{"formula": "Fe3PtPdNi", "sg": "Amm2", "case": "-0.8% [100] uniaxial strain", "xc": "PBE", "volume [A^3/atom]": 13}
{"formula": "LaCuSbO", "sg": "P4/nmm", "xc": "PBE", "electronic DOS in a window of about ±0.2 eV centered on the Fermi energy [states/eV per atom]": 0.323}
{"formula": "MgSiO3", "sg": "C2/m", "xc": "r2SCAN", "computed smallest valence-to-conduction band gap at the same k-point [eV]": 5.859, "observed": "MgSiO3 (enstatite, Pbca): band gap 8.8 eV (300 K, normal-incidence specular reflectance)"}
{"formula": "CoNiO2", "sg": "R-3m", "case": "(11-20) biaxial strain, ε = -1.2%", "xc": "PBEsol", "electronic DOS in a window of about ±0.2 eV centered on the Fermi energy [states/eV per atom]": 0.714, "average v_F [10⁵ m/s]": 1.233, "spin polarisation of the electronic states near the Fermi level [%]": -98.69, "maximum local spin moment [μB]": 2.361}